With B1WC, we obtain for Si2C3 (No. 12) (uniaxially strained by +2% along [100]) a calculated band gap of 2.1 eV.